Within LDA, LaHg$_{3}$Al [I4mm] (+1% biaxial strain in the (001) plane) is found to have a volume of 23.0 Å³/atom.